DFT results

Crystal & Space group & System & Method & Remark & Result \\
\hline
cubic perovskite F3PbRb & Pm-3m, #221 & hole transport & HSE06 + spin-orbit coupling & - & Seebeck coefficient at 300 K and a carrier concentration of 1e+18 cm⁻³ 350 uV/K; Seebeck coefficient at 300 K and a carrier concentration of 1e+19 cm⁻³ 166 uV/K; Seebeck coefficient at 300 K and a carrier concentration of 1e+20 cm⁻³ 48 uV/K \\
MgCdGe2P4 & I-4 & electrons & HSE06 + spin-orbit coupling & - & Seebeck coefficient at 900 K and a carrier concentration of 1e+18 cm⁻³ -699 uV/K; Seebeck coefficient at 900 K and a carrier concentration of 1e+19 cm⁻³ -501 uV/K; Seebeck coefficient at 900 K and a carrier concentration of 1e+20 cm⁻³ -308 uV/K; Seebeck coefficient at 900 K and a carrier concentration of 1e+21 cm⁻³ -142 uV/K \\
Sr2Mg2Sb3 & C2/m & - & r2SCAN and r2SCAN+rVV10 & - & high-frequency dielectric constant ε∞ 9.72; ionic contribution to the dielectric constant 5.81; optical index n 3.12; birefringence 0.262; electronic zero-frequency reflectivity R(0) 0.264; electronic polarisability 38.7 Å³ per formula unit \\
Li6O(PO4)Cl & F-43m & - & r2SCAN meta-GGA & has imaginary modes; without LO-TO splitting & highest-frequency Γ mode without LO–TO splitting 1040 1/cm \\
ScAgSn & P-62m & electrons & r2SCAN + spin-orbit coupling & The undoped crystal's own electrons and holes change the coefficient by 10 μV/K or more up to 10²¹ per cm³ at 300 K, up to 10²¹ at 600 K and up to 10²¹ at 900 K, and the second set's often at heavier doping and lower temperature too. Those values, of which some even have their sign reversed, hang on the overlap, and on giving electrons and holes the same relaxation time. r2SCAN can close a real gap. HSE06 gives these bands no gap & Seebeck coefficient at 300 K and a carrier concentration of 1e+18 cm⁻³ -10 uV/K; Seebeck coefficient at 300 K and a carrier concentration of 1e+19 cm⁻³ -10 uV/K; Seebeck coefficient at 300 K and a carrier concentration of 1e+20 cm⁻³ -9 uV/K; Seebeck coefficient at 300 K and a carrier concentration of 1e+21 cm⁻³ -5 uV/K \\
BeCdSn2As4 & I-4 & electrons & HSE06 + spin-orbit coupling & - & Seebeck coefficient at 300 K and a carrier concentration of 1e+18 cm⁻³ -186 uV/K; Seebeck coefficient at 300 K and a carrier concentration of 1e+19 cm⁻³ -104 uV/K; Seebeck coefficient at 300 K and a carrier concentration of 1e+20 cm⁻³ -56 uV/K \\
Ca2Pt3Zn & R-3m, #166 & - & r2SCAN meta-GGA & - & ħω_max 31 meV \\
chalcopyrite As2CdSn & I-42d, #122 & electron transport & r2SCAN + spin-orbit coupling & The undoped crystal's own electrons and holes change the coefficient by 10 μV/K or more up to 10¹⁸ per cm³ at 600 K and up to 10¹⁹ at 900 K, and the second set's often at heavier doping and lower temperature too. Those values hang on the gap, and on giving electrons and holes the same relaxation time. r2SCAN usually makes a gap too narrow. HSE06 gives these bands a gap of 0.25 eV & Seebeck coefficient at 900 K and a carrier concentration of 1e+18 cm⁻³ -63 uV/K; Seebeck coefficient at 900 K and a carrier concentration of 1e+19 cm⁻³ -89 uV/K \\